Computed values

At the DFT-PBEsol level, the (010) surface of PdS2 in Pbca (8.4 Å film) shows an ionization potential of 4.9 eV.

When ZnO (P63mc) is measured, the ionisation energy is 7.7 eV (hole-blocking layer, quoted as HOMO level). At the DFT-PBE level, zinc monoxide(100) in P42/mnm, No. 136 (5.6 Å thick film) shows an ionization potential of 5.4 eV.

According to DFT (LDA), the (010) surface of diaspore (HAlO2) in Pnma, No. 62 (7.1 Å thick film) has an ionization potential of 6.8 eV.

According to DFT-PBE, Zn2CdSe3(11-20) in P3m1, No. 156 (8.3 Å thick film) has an ionization potential of 5.7 eV.

According to HSE06@PBE, barium tungsten oxide(110) in I41/amd, No. 141 (8.5 Å thick film) has an ionization potential of 8.3 eV.

At the HSE06@PBE level, lanthanum yttriate(11-20) in P3m1, No. 156 (3.8 Å thick film) shows an ionization potential of 5.5 eV.

At the revPBE+D3(BJ) level, Al3Ga2As3Sb2(11-20) in R3m, No. 160 (8.3 Å thick film) shows an ionization potential of 4.9 eV.

As measured, SnS2 (P-3m1) has an ionisation energy of 6.44 eV (single crystal, 300 K, slight surface contamination, possible band bending, XPS). At the r2SCAN+D3(BJ) level, a sheet of 4H-SnS2 in P63mc (3 layers) shows an ionization potential of 7.0 eV.

According to DFT-PBEsol, yttrium sesquioxide(0001) in R-3c, No. 167 (10.1 Å thick film) has an ionization potential of 3.6 eV.

At the DFT-PBE level, lutetium(III) fluoride(0001) in P-3c1, No. 165 (3.4 Å thick film) shows an ionization potential of 8.5 eV.

According to vdW-DF, alpha-cristobalite germanium(IV) oxide(001) (10.8 Å thick film) has an ionization potential of 8.0 eV.

At the PBE0@PBE level, a sheet of AgP2BiSe6 in R-3, No. 148 (3L) (remark: doubtful: the k-mesh, or the interpolation on it, may be too coarse) shows an ionization potential of 6.4 eV.